{"compound": "antipolar o-ZrO₂ (211) film (Pbca, freestanding, 3 cation layers thick)", "system": "indexing cell: 10.1 × 5.3 × 5.1 Å, adsorbates: none", "method": "r²SCAN+rVV10", "remark": "not checked against measurements", "mean bond length of surface oxygen with 2 cation neighbours [Å]": 2.00, "average Bader charge of 2-fold coordinated surface O [e]": -1.25, "mean bond length of surface oxygen with 3 cation neighbours [Å]": 2.17, "average Bader charge of 3-fold coordinated surface O [e]": -1.34, "mean bond length of surface oxygen with 4 cation neighbours [Å]": 2.19, "average Bader charge of 4-fold coordinated surface O [e]": -1.35}
{"compound": "β-gallium sesquioxide", "space_group": "C2/m, #12", "system": "carbon replacing oxygen complexed with interstitial gallium, net charge +1, Ga and O sites with Ga–O bond lengths of 1.84–1.87 Å (×4) and 1.84–1.94 Å (×3) respectively", "method": "r²SCAN", "atoms-in-molecules (AIM) charge of one gallium atom 1.3 Å from the defect's center [e]": 1.63, "atoms-in-molecules (AIM) charge of one gallium atom 1.4 Å from the defect's center [e]": 1.54, "avg. Bader charge (3 O sites, 2.4 Å from defect center) [e]": -1.30, "avg. Bader charge (2 Ga sites, 2.7 Å from defect center) [e]": 1.85, "avg. Bader charge (2 O sites, 3.1 Å from defect center) [e]": -1.31, "atoms-in-molecules (AIM) charge of one oxygen atom 3.2 Å from the defect's center [e]": -1.31}
{"compound": "bare (111) face of copper", "system": "reaction RuO4 → RuO3* + O*, surface cell area 0.88 nm²", "method": "r²SCAN+rVV10", "remark": "this method missed its lab check on barriers; a higher saddle may lie on the way", "energy barrier with respect to the adsorbed state [eV]": 0.81, "energy of the transition state with respect to the separated reactants [eV]": -2.81}
{"compound": "gas-phase dissociative electron attachment e⁻ + Hdmap → (CH3)2NCH2CHCH3⁻ + OH", "system": "parent molecule: 1-dimethylamino-2-propanol", "method": "PBE0-D3(BJ)//ωB97X-D3(BJ)", "remark": "not checked against measurements", "E_th (thermochemical, 0 K) [eV]": 4.00}
{"compound": "alpha-quartz SiO2", "space_group": "P3221", "system": "Sn on Si's site next to a vacancy of O, net spin 1 μB at charge -1 and 0 μB at charge -2", "method": "DD-r²SCAN + one-dimensional multiphonon theory with HSE06 coupling", "remark": "the same atoms are lower as another defect; the repulsion is overstated; such values missed their lab check badly, and real capture can be far faster", "electron capture cross section by direct multiphonon emission at 300 K for the defect in charge state -1 [cm²]": 1.2e-19}
{"compound": "rock-salt magnesium monoxide", "system": "titanium replacing magnesium, charge state +2, free-carrier scattering neglected", "method": "HSE06 (partly with r²SCAN force constants) + T-matrix and Boltzmann transport", "remark": "the same calculation in r2SCAN missed its lab check on dopants that give free carriers; the defect's scattering is probably a little low", "number density of defects degrading the 300 K lattice thermal conductivity by 10% [per cm³]": 4.4e+19, "number density of defects degrading the 300 K lattice thermal conductivity by 50% [per cm³]": 8.7e+20}
{"compound": "amorphous 4:1:1 indium-gallium-zinc oxide", "system": "O atom (bonded to 2 In and 1 Ga; to 2 In, 1 Ga and 1 Zn without the defect; 3.52 Å from the defect) at interstitial H (charge +1; as a hydroxyl; nearest metals Zn at 2.3 Å, In at 2.6 Å, Ga at 2.7 Å, In at 2.7 Å and In at 2.9 Å)", "method": "HSE06 on r²SCAN geometries", "remark": "such values missed their lab check; a learned potential made the glass; includes a lasting rearrangement of the glass", "¹⁷O QCC (C_Q) [MHz]": 4.59}
{"compound": "an O vacancy with added Cl near the interface of amorphous SiO2 on amorphous InGaZnO4 (model 2)", "system": "0.5 Å into the amorphous InGaZnO4 from interface 1", "method": "r²SCAN", "remark": "one site in one model; includes a wider rearrangement of the stack; not checked against measurements", "energy gain on capture of a free Cl atom (positive if bound) without change of the charge state +1 [eV]": 4.54}